Computed values

We ran r²SCAN+SOC on a Cd_Hg center in SnHgCu2S2Te2 (Fmm2) (substitution level 1/4) and found that its density of states within about 0.4 eV of the Fermi level is 0.134 states/eV per atom.
When neutral antisite vanadium on the rhodium sublattice in RhV7 (Im-3m) (calculated in a cell of 32 atoms) is calculated with DFT (LDA), the density of states within about 0.4 eV of the Fermi level is 1.332 states/eV per atom.
When a V_Cu^0 center (site 1 of 2) in Cu2Nb (P63/mmc) (calculated in a cell of 36 atoms) is calculated with DFT-PBEsol, the density of states within about 0.4 eV of the Fermi level is 1.092 states/eV per atom.
We ran DFT-HSE06 on a neutral N vacancy (next to 1 Al and 3 Ga) in GaAl2N2P (P3m1) (24-atom cell) and found that its density of states within about 0.4 eV of the Fermi level is 0.127 states/eV per atom.
When P substituting for Te (site 2 of 3) in 1T'-TaTe2 (C2/m) (1 in 18) is calculated with HSE06+D3(BJ) (remark: doubtful: the cells may differ in a second way, such as a distortion that only some of them made, so their differences needn't come from the stated change), the density of states within about 0.4 eV of the Fermi level is 0.272 states/eV per atom.
We ran HSEsol on a V_C^0 center in ScLaC (Pmmn) (calculated in a cell of 36 atoms) (remark: doubtful: the average over energy may be far from the value at the Fermi level itself, and can even change the other way) and found that its density of states within about 0.4 eV of the Fermi level is 0.627 states/eV per atom.
When rock-salt TiN (Fm-3m) is calculated with PBEsol+SOC, the density of states within about 0.4 eV of the Fermi level is 0.416 states/eV per atom.
We ran r²SCAN+rVV10 on SnIn2AgAu2 (P-4m2) and found that its density of states within about 0.4 eV of the Fermi level is 0.342 states/eV per atom.
We ran DFT-r2SCAN on Pd4CuAgSn8 (C2/m) and found that its density of states within about 0.4 eV of the Fermi level is 0.357 states/eV per atom.
When V6GeAs (Pm-3) is calculated with DFT-HSE06, the density of states within about 0.4 eV of the Fermi level is 0.631 states/eV per atom.
When a V_S^0 center (site 1 of 3) in Y6BS5 (C2/m) (calculated in a cell of 36 atoms) is calculated with HSE03, the density of states within about 0.4 eV of the Fermi level is 0.297 states/eV per atom.
We ran DFT (LDA) on a Sn_Si center (next to 3 Pd, 1 Si and 5 Ti) in PdTi2Si2 (C2/m) (substitution level 1/12) and found that its density of states within about 0.4 eV of the Fermi level is 0.653 states/eV per atom.
We ran vdW-DF2 on Pd9CrTa2 (P4/mmm) and found that its density of states within about 0.4 eV of the Fermi level is 0.560 states/eV per atom, its spin polarisation near the Fermi level is 37.37 % and its largest spin moment on one atom is 3.525 μB.
We ran DFT-r2SCAN on V substituting for Zr in Co2ZrSi2 (I4/mmm) (1 in 5) and found that its density of states within about 0.4 eV of the Fermi level is 0.504 states/eV per atom, its spin polarisation near the Fermi level is 8.24 %, its net spin moment of the cell is 1.946 μB and its largest spin moment on one atom is 2.111 μB.
When Mg2FeGa3 (P63/mmc) is calculated with r²SCAN+rVV10, the density of states within about 0.4 eV of the Fermi level is 0.354 states/eV per atom, the spin polarisation near the Fermi level is -30.53 % and the largest spin moment on one atom is 2.276 μB.
We ran DFT-HSE06 on a Sn_Ge center (site 1 of 2) in Pd3IrGe2Si2 (Pm) (substitution level 1/8) and found that its density of states within about 0.4 eV of the Fermi level is 0.196 states/eV per atom.
When O substituting for C (site 2 of 3) in Ti4W4C5 (R3m) (1 in 10) is calculated with DFT (LDA), the density of states within about 0.4 eV of the Fermi level is 0.512 states/eV per atom.
When a Hf_i^0 center in In2Ti4Hf2C (I4/mmm) (calculated in a cell of 36 atoms) is calculated with DFT-HSE06, the density of states within about 0.4 eV of the Fermi level is 0.579 states/eV per atom.
When Mo2Si (P-31m) is calculated with DFT-PBEsol, the density of states within about 0.4 eV of the Fermi level is 0.522 states/eV per atom.
We ran r²SCAN+SOC on Si11C (P-4m2) and found that its density of states within about 0.4 eV of the Fermi level is 0.044 states/eV per atom.
When a Ta_Hf center (next to 6 Te) in ZrHf2SeTe5 (P3m1) (substitution level 1/8) is calculated with HISS, the density of states within about 0.4 eV of the Fermi level is 0.182 states/eV per atom.
We ran DFT-r2SCAN on a V_Se^0 center (6-fold site) in YCa6Se8 (Fm-3m) (calculated in a cell of 30 atoms) and found that its density of states within about 0.4 eV of the Fermi level is 0.007 states/eV per atom.
We ran DFT-HSE06 on a V_Cu^0 center (5-fold site) in Cu3MgBa2As4 (P-4m2) (calculated in a cell of 30 atoms) and found that its density of states within about 0.4 eV of the Fermi level is 0.215 states/eV per atom.
When AlCuNiNb (I-4m2) is calculated with BEEF-vdW, the density of states within about 0.4 eV of the Fermi level is 0.613 states/eV per atom.